Calculated properties

rock-salt lutetium monosulfide in Fm-3m was studied in vdW-DF-cx, where its isotropic Poisson ratio (VRH) equals 0.310, its longitudinal sound speed in the polycrystalline material equals 4.408 km s⁻¹, its speed of sound (shear waves, polycrystal) equals 2.312 km s⁻¹ and its elastic-constant Debye temperature TD equals 288.6 K.
Hf2IrMn3Ti2 in Pmmm was studied in r²SCAN (remark: doubtful), where its isotropic Poisson ratio (VRH) equals 0.292, its longitudinal sound speed in the polycrystalline material equals 4.709 km s⁻¹, its speed of sound (shear waves, polycrystal) equals 2.552 km s⁻¹ and its elastic-constant Debye temperature TD equals 343.8 K.
AtNaO6Sr2 in Fm-3m was studied in GGA-PBEsol, where its isotropic Poisson ratio (VRH) equals 0.269, its longitudinal sound speed in the polycrystalline material equals 4.999 km s⁻¹, its speed of sound (shear waves, polycrystal) equals 2.812 km s⁻¹ and its elastic-constant Debye temperature TD equals 384.6 K.
Cu2Mg2Sc in P-1 was studied in MACE-MPA-0 (machine-learned potential), where its isotropic Poisson ratio (VRH) equals 0.299, its longitudinal sound speed in the polycrystalline material equals 4.929 km s⁻¹, its speed of sound (shear waves, polycrystal) equals 2.640 km s⁻¹ and its elastic-constant Debye temperature TD equals 330.5 K.